With RPBE//r2SCAN+rVV10, we obtain for the reaction Ni(CO)4 → Ni(CO)3* + CO* (dissociative adsorption) on bare W(110) (1.13 nm² cell) (remark: r2SCAN+rVV10 missed its lab check on barriers; a lower path may exist) a forward reaction barrier from the adsorbed state of 0.14 eV, an apparent activation energy (TS relative to the separated reactants) of -2.47 eV and a reverse barrier of 0.07 eV.

With DFT (LDA), we obtain for a perovskite BaTiO$_3$/BaZrO$_3$ (001) superlattice (1/1 SL, zero-stress cell, space group 26 (Pmc2₁), pseudocubic frame, a ≤ b) (remark: the same calculation in r2SCAN+rVV10 missed its lab check; the cell is polar, so this may be a frozen ferroelectric's response) an ω$_{soft}$ (E ∥ a) of 131 1/cm, a soft TO mode frequency for E ∥ b of 131 1/cm, a soft phonon frequency for polarization along c of 143 1/cm, a Δε$_{soft}$/ε$_{ion}$ along a of 0.13, a fractional soft-mode contribution to ε$_{ion}$ along b of 0.13 and a soft-mode fraction of the ionic dielectric constant along c of 0.38.